Calculated properties

Q: What does GGA-PBEsol give for MoRh<sub>2</sub>Al(110) surface (space group P4/mmm, tetragonal) (film 7.9 angstroms in thickness)?
A: The work function is 4.74 eV.

Task: estimate the PBEsol+D3(BJ) result for substitutional In on the Si site in CsSiP<sub>2</sub>O<sub>7</sub>F (space group P2<sub>1</sub>, monoclinic) (on 1 of 4 sublattice sites).
Answer: net spin moment of the cell 0.996 μB and largest spin moment on one atom 0.139 μB